Computed values

formula	case	theory	IAO-derived charge of the germanium center [e]	IAO charge q(Si) of the leaving atom [e]	Ge-O Wiberg bond order (new bond)
the intermediate in the aqueous cleavage of the Ge-Si bond of GeH2(SiH3)-SiH3 (a cluster model of SiGe) by water (helped by NH3)	3 further explicit waters, etchant at 1 mol/L, direct path with no adduct; at this point: with the bond broken and a new group on the center	ωB97M-V/SMD//B3LYP-D4	0.64	-0.25	0.72